Task: estimate the PBEsol+DMFT result for monoclinic V3Te2Se4 in Cm.
Answer: calculated energy gap 0.00 eV

Q: What does GGA-PBEsol give for monoclinic CsC2N5 in C2/c (remark: doubtful)?
A: The me* is 5.05 m0.